{"compound": "amorphous phase of In-Ga-Zn-O with 2:3:1 cation stoichiometry", "system": "O atom (bonded to 3 Ga; 3.10 Å from the defect) at an O vacancy holding two H (charge +2; as one H on metal and a hydroxyl; the missing O was bonded to 1 In and 2 Ga; nearest metals Ga at 1.8 Å, In at 2.2 Å, Ga at 2.5 Å, Ga at 3.4 Å and Ga at 3.8 Å)", "method": "LAK on r2SCAN geometries", "remark": "such values missed their lab check; a learned potential made the glass", "¹⁷O quadrupolar coupling constant C_Q [MHz]": 5.14}
{"compound": "Ir", "space_group": "Fm3̄m", "system": "V randomly substituted for Ir, N_defects/N_sites = 2.9/100, static ions, directional average", "method": "LDA + Kubo-Greenwood on PBEsol geometries", "remark": "spin-orbit coupling, which is left out, would probably raise it", "residual electrical resistivity [μΩ·cm]": 6.4, "ρ_res/c (c = defect concentration) [μΩ cm per % of sites]": 2.2}
{"compound": "polar orthorhombic (Pca21) HfO₂ with Sc on 6.25% of the cation sites and compensating vacancies on 1.56% of the O sites", "system": "+2% biaxially strained (111) film, disorder represented by a single Hf₃₀Sc₂O₆₃ SQS, concerted polarization flip along the tetragonal pathway", "method": "r2SCAN+rVV10", "anion switching displacement relative to the cations (mean) [Å]": 0.501, "path-averaged Z* per anion [e]": -1.94}
{"compound": "interstitial oxygen near the interfaces of a HfO₂/SiO₂ bilayer dielectric on Si(001)", "system": "0.8 Å into the Si from interface 1, the upper (001) face of Si against SiO2, bonded to 2 Si at charge 0, bonded to 2 Si at charge -2, Fermi level at the VBM of Si, against O2 molecules", "method": "HISS", "remark": "one site in one model; the defect moves or rebonds away from this site; not converged with the cell's size; its depth differs with its charge; not checked against measurements", "defect formation energy in charge state -2 [eV]": -1.58}
{"compound": "clean monoclinic HfO₂(1̄11) surface", "system": "surface O atom (bonded to 2 Hf, and to Zr of the adsorbate; 0.1 Å above the adsorbate-free surface's top heavy atom) beside the adsorbed product of the step ZrCl4 → ZrCl3* + Cl*, adsorbed at an areal density of 0.76/nm²", "method": "HSE06 ΔSCF on r2SCAN+rVV10 geometries", "remark": "its lab check passed, but had no case like this; the product may have lower forms", "O 1s binding energy (referenced to the vacuum level of the adsorbate-free surface, calibrated to one measured line) [eV]": 535.76, "O 1s CLS relative to the substrate component [eV]": 0.27}
{"compound": "luzonite Ga3AlAs4", "space_group": "P-43m", "system": "interstitial Ru, an ordered alloy", "method": "DD-RSH-CAM", "remark": "a lower state may be missing; less sure for a partly filled d or f shell; this method missed its lab check", "(+/0) donor level above the valence band [eV]": 0.63, "(+/0) donor level below the conduction band [eV]": 1.26}
{"compound": "SiH₃SiHSiH₃ on Si-terminated Mo₃Si(110) with 8.9 preadsorbed Si atoms per nm²", "system": "periodic surface cell of 1.35 square nanometres", "method": "optB88-vdW//rev-vdW-DF2", "remark": "the same calculation in rev-vdW-DF2 missed its lab check on clean surfaces", "E_f (vs. SiH₄(g), H₂(g)) [eV]": -1.02}
{"compound": "an intermediate of the gas-phase protolysis Co(EtCp)2 + HCl → Co(EtCp)Cl + EtCpH", "system": "doublet, whose only reacting bonds are the old Co-C and the new H-C; EtCpH: 1-ethylcyclopentadiene", "method": "ωB97X-D3(BJ)", "r(Co–C) of the scissile bond [Å]": 2.05, "Co-C Mayer bond order (bond broken by the reaction)": 2.02, "r(H–Cl) of the scissile bond [Å]": 2.09, "H-Cl Mayer bond order (bond broken by the reaction)": 0.23, "r(Co–Cl) for the bond made in the reaction [Å]": 3.78, "Mayer bond order for the cobalt–chlorine bond established in the course of the reaction": 0.05}
{"compound": "Ge(111) with a full monolayer of H in on-top sites", "system": "band of the symmetric Mo-O stretch of O bonded to Mo (one mode per cell) at the reacting site after the step Ge-H* + MoO2Cl2 → Ge-MoO2Cl* + HCl, slab model with a cell area of 1.2 nm²", "method": "r2SCAN+rVV10", "remark": "the product may have lower forms", "avg. bond length (stretching bonds) [Å]": 1.688, "interatomic force constant along the bond axis, from the Cartesian Hessian [eV/Å²]": 48.5}
{"compound": "Ga–O bond cleavage in GaCl₂(H₂O)-OGa(OH)₂(H₂O) (a cluster model of Ga₂O₃) by F⁻ in aqueous solution", "system": "extra explicit waters: 3, etchant: 1 M, path: new group binds to the metal first", "method": "PBE0-D3(BJ)/SMD//B3LYP-D4", "remark": "this method missed its lab check; includes the metal's uptake of water; the metal may hold too few waters; forms with a further bridge, which can be much lower, were left out", "Gibbs free energy of the reactant complex relative to the separated reactants at 25 °C [kJ/mol]": -7.1, "ΔG of TS1 for Ga-F bond formation at 25 °C with respect to the separate reactants [kJ/mol]": 15.3, "G(intermediate) − G(separated reactants) at 25 °C (bond intact, new non-aqua ligand on the metal) [kJ/mol]": -20.6, "Gibbs free energy of TS2 (Ga–O bond cleavage) relative to the separated reactants at 25 °C [kJ/mol]": 10.1, "Gibbs energy ΔG of the post-reactive complex relative to the reactants at infinite separation (25 °C) [kJ/mol]": -10.8}
{"compound": "C", "space_group": "Fd3̄m", "system": "substitutional Au impurity (AuC), total spin moment of 2 μB in the -1 charge state and 1 μB in the -2 charge state", "method": "r2SCAN", "remark": "such energies were too low in their lab check", "E_em for electron capture at q = -1 (vertical, if radiative) [eV]": 0.11, "E_abs for electron photoemission to the conduction band from q = -2 (vertical) [eV]": 0.38, "vertical PL energy, valence band hole captured by the defect at q = -2 [eV]": 3.97, "vertical absorption energy for exciting a valence band electron to the defect at charge -1 [eV]": 4.25}
{"compound": "ZB GaN containing 4.17% zinc and 4.17% germanium (cation basis)", "system": "zero stress, one Ga₄₄Zn₂Ge₂N₄₈ special quasirandom structure (SQS)", "method": "r2SCAN+rVV10", "ECN(N)": 4.0, "average length of bonds to N [Å]": 1.942}
{"compound": "Al(CH₃)₃_ad on the IrAl(110) facet terminated by both Al and Ir and already bearing F adatoms at an areal density of 9.8 nm⁻²", "system": "periodic surface cell of 1.02 square nanometres", "method": "r2SCAN+rVV10//rev-vdW-DF2", "remark": "the same calculation in rev-vdW-DF2 missed its lab check on clean surfaces; the surface itself rearranges; the layer rearranges into a higher form than its reference, and a lower one may exist; an adsorbed state may be short-lived; it may split as it lands; the layer has a lower arrangement that the search missed; the search may have missed a lower arrangement of the layer; may include a further rebuilding of the surface", "adsorption energy (negative values indicate binding) [eV]": -3.09}
{"compound": "an O vacancy in amorphous Ga-Zn oxide (Ga:Zn = 2:1)", "system": "mean over 8 sites with 3 Ga around the O site, Fermi level at the conduction band minimum, against ½O2", "method": "HSE06", "remark": "a learned potential made the glass; not checked against measurements", "formation energy in charge state +2 [eV]": 5.04}
{"compound": "ordered In₀.₅Al₀.₅P", "space_group": "P4̄m2", "system": "Al-site Li (LiAl)", "method": "r2SCAN", "N_unpaired (q = -1)": 1, "N_unpaired (q = -2)": 0.0}
{"compound": "the reaction Co(tmeda)Cl2* → CoCl2* + tmeda* on Si-terminated CoSi2(111) precovered with 2.7 N(CH3)2 per nm²", "system": "1.49 nm² cell, tmeda: tetramethylethylenediamine", "method": "optB88-vdW//rev-vdW-DF2", "remark": "the same calculation in rev-vdW-DF2 missed its lab check on clean surfaces' barriers; the clean surface was searched harder than the layer; DFT didn't follow the whole path; it binds differently on the clean surface; further bonds break past the saddle", "change in transition-state energy from the clean surface, with both energies relative to the gas [eV]": 0.54}
{"compound": "clean AlN(101̄0)", "system": "ordered monolayer of the phosphonic acid C2H7O3P (R-PO(OH)2 → RPO3H* + H*, R = ethyl, H* on a surface anion), 3.24 molecules/nm², 1 per cell", "method": "rev-vdW-DF2", "remark": "this kind of calculation missed its lab check; protons moved, so the layer isn't quite the equation's product", "molecular layer thickness, taken as the vertical distance from the uncoated surface's top atom to the layer's top atom, H not counted [Å]": 4.1}
{"compound": "rutile TiO₂", "space_group": "P4₂/mnm", "system": "Ti-site Y (YTi), charge 0, spin 1/2, about C1 symmetry, nucleus: O with 2 Ti at 1.89 to 1.90 Å and 1 Y at 2.18 Å, 2.67 Å from the atom with the most spin", "method": "HSE06", "a_iso(¹⁷O) [MHz]": -4.26, "uniaxial hyperfine constant b of the oxygen-17 nucleus (A∥ = a + 2b) [MHz]": -4.27, "C_Q(¹⁷O) [MHz]": -1.71, "nuclear quadrupole coupling asymmetry η": 0.37, "N↑ − N↓ in the atom's Voronoi cell [electrons]": 0.023, "s-orbital spin population in the atom's PAW sphere [electrons]": 0.001}
{"compound": "layered hexagonal phase of GaN containing beryllium at 12.5% and germanium at 12.5% of the cation sites, constrained to stay flat", "system": "zero stress, one Ga₃₆Be₆Ge₆N₄₈ special quasirandom structure (SQS)", "method": "HSE06 on r2SCAN+rVV10 geometries", "remark": "this method missed its lab check", "calculated E_gap (counting any defect levels) [eV]": 2.18}
{"compound": "alpha-quartz GeO₂", "space_group": "P3₁21", "system": "O-site F paired with Ge-site Si (FO–SiGe), charge +1, C1 symmetry, atom: the defect's Si, with 1 F and 3 O as neighbours", "method": "r2SCAN", "ω_E (stiffest axis, all other atoms clamped) [cm⁻¹]": 695, "Einstein wavenumber along the intermediate principal axis (all other atoms fixed) [cm⁻¹]": 677, "lowest principal Einstein frequency of the atom with the rest of the lattice held fixed [cm⁻¹]": 666}
{"compound": "clean TiN(100)", "system": "ordered monolayer of the carboxylic acid C13H23F3O2 (R-COOH → RCOO* + ½ H2, R = 12,12,12-trifluorododecyl), 3.2 molecules/nm², 2 per cell", "method": "optB88-vdW on rev-vdW-DF2 geometries", "remark": "not checked against measurements", "grafting energy per molecule from the vapour onto the ungrafted surface (favourable when negative) [eV]": -3.74}
{"compound": "clean Si(100)-p(2×2) asymmetric-dimer surface after addition of 13.5 F/nm²", "system": "one impact of a neutral 25 eV Kr atom, at normal incidence onto a 0 K slab, aimed 0.1 Å from the highest Si, flight line 1.30 Å from F (height 0.8 Å above the top) and 1.50 Å from F (height 0.6 Å above the top)", "method": "r2SCAN molecular dynamics", "remark": "not checked against measurements; the slab is thin for this impact; one trajectory, not a mean", "broken-bond count in the slab among the atoms that remain, after relaxation": 7, "number of bonds newly made in the slab between the atoms left, after relaxation": 9}
{"compound": "ZB AlN containing 25% calcium and 25% tin (cation basis)", "system": "zero stress, one Al₂₄Ca₁₂Sn₁₂N₄₈ special quasirandom structure (SQS)", "method": "HSE06 on r2SCAN+rVV10 geometries", "remark": "not checked against measurements", "relative energy with respect to the wurtzite phase [meV per formula unit]": 77.5}
{"compound": "4H-SiC", "system": "Si-site Be paired with Si-site Ti (BeSi–TiSi), first defect on the hexagonal (h) and second on the cubic (k) Si site, net magnetic moment 1 μB when the charge is -1 and 0 μB when it is -2", "method": "HSE06 + one-dimensional multiphonon theory", "remark": "the carrier changes its orbital on the way; such values missed their lab check badly, and real capture can be far faster", "electron-capture cross section of the -1 charge state at room temperature, direct multiphonon process [cm²]": 1.9e-22, "electron-capture cross section of the -1 charge state at 150 K, direct multiphonon process [cm²]": 1.7e-23, "electron-capture cross section of the -1 charge state at 450 K, direct multiphonon process [cm²]": 1.4e-21, "C_n (300 K, direct multiphonon capture, defect charge q = -1 before capture) [cm³/s]": 3.7e-15, "E_a of the electron capture cross section around 300 K, defect initially in charge state -1 [eV]": 0.12}
{"compound": "Mo", "space_group": "Im3̄m", "system": "randomly distributed substitutional Zr on Mo sites, 3.0 for every 100 atomic sites of the perfect crystal", "method": "r2SCAN on PBEsol geometries", "approx. Mo share of PDOS(E_F) [%]": 98, "approx. Zr share of PDOS(E_F) [%]": 2}
{"compound": "TaC", "space_group": "Fm3̄m", "system": "isolated 1.12 nm thick (100) slab, 5-atomic-layer-thick film", "method": "RPBE on rescaled r2SCAN geometries", "N(E_F) [states/(eV atom)]": 0.328}
{"compound": "clean TiC(100)", "system": "ordered monolayer of the thiol C6H6S (R-SH → RS* + ½ H2, R = phenyl), 3.57 molecules/nm², 1 per cell", "method": "r2SCAN+rVV10 on rev-vdW-DF2 geometries", "remark": "this kind of calculation missed its lab check; such changes were mostly too negative", "work function change upon coating [eV]": -1.70}
{"compound": "hydroxylated α-cristobalite SiO₂(101) (single silanols, 4.9 OH/nm²)", "system": "band of the bend of OH bonded to Hf (the lower in wavenumber of 2 such; one mode per cell) at the reacting site after the step O-Hf(C5H5)(OH)2* + H2O → O-Hf(OH)3* + CpH (earlier: HfCp(NMe2)3 binds at O-H and loses NMe2 as HNMe2, then H2O replaces the grafted group's NMe2 with OH, releasing HNMe2 (twice)), slab model with a cell area of 1.6 nm²", "method": "r2SCAN+rVV10", "remark": "such values missed their lab check in r2SCAN+rVV10; the product may have lower forms", "harmonic normal-mode frequency [cm⁻¹]": 541, "harmonic wavenumber ν̃ of the deuterated analogue (D instead of H) [cm⁻¹]": 420}
{"compound": "Si₃₂C₁₆O₄₈H₃₂ supercell representing OSG (SiCOH) with one CH₂ bridge per three oxygen bridges", "system": "reaction Si-C + H2S → Si-SH + H-C of one molecule with one Si-C bond, one bond selected for low E_TS, r = 1.85 Å, θ(Si–C–X) = 106°/111°/114°, nearest neighbors of attacked Si: 2 O and 2 C, of leaving C: 2 H and 2 Si", "method": "r2SCAN on r2SCAN+rVV10 geometries", "remark": "not checked against measurements; the glass is a bond-switching model", "energy of the molecular precursor state relative to the gas-phase molecule plus the empty glass [eV]": -0.30}
{"compound": "freestanding (011)-oriented monoclinic Hf₀.₅Zr₀.₅O₂ (P21/c) thin film with a thickness of 8 cation layers", "system": "Hf and Zr ordered on alternate planes, 3 peroxide-forming O added to each side of the 38 Å² slab cell", "method": "r2SCAN+rVV10", "remark": "not checked against measurements", "effective coordination number (ECoN) of cation layer 1 from the higher-vacuum-level surface": 7.2, "effective coordination number (ECoN) of cation layer 2 from the higher-vacuum-level surface": 6.7, "effective coordination number (ECoN) of cation layer 3 from the higher-vacuum-level surface": 6.8, "effective coordination number (ECoN) of cation layer 4 from the higher-vacuum-level surface": 6.7, "effective coordination number (ECoN) of cation layer 5 from the higher-vacuum-level surface": 6.7, "effective coordination number (ECoN) of cation layer 6 from the higher-vacuum-level surface": 6.8}
{"compound": "hydroxylated monoclinic ZrO₂(1̄11) surface (4.5 bridging OH/nm²)", "system": "C atom (bonded to H and 2 C; one of 3 alike) of intact adsorbed HfCp(NMe2)3, adsorbed at an areal density of 0.75/nm²", "method": "HSE06 ΔSCF on r2SCAN+rVV10 geometries", "remark": "not checked against measurements; partly dissociated, with a bond stretched by over 18%; at best metastable, as a reacted form is lower; a bond of the surface opens", "C 1s ΔBE relative to C bound to H, 2 C and Hf in gaseous CpHf[N(CH3)2]3 [eV]": -1.75}
{"compound": "BOC(CH3)(CHC(CH3)(O)) adsorbed on Rh(100)", "method": "rev-vdW-DF2", "shortest interfacial B–Rh bond, adsorbate B to surface Rh [Å]": 2.17, "shortest interfacial C–Rh bond, adsorbate C to surface Rh [Å]": 2.09, "shortest interfacial O–Rh bond, adsorbate O to surface Rh [Å]": 2.04, "B–O bond length in the adsorbate [Å]": 1.40, "longest O-C bond length in the adsorbate [Å]": 1.44, "longest C-C bond length in the adsorbate [Å]": 1.51}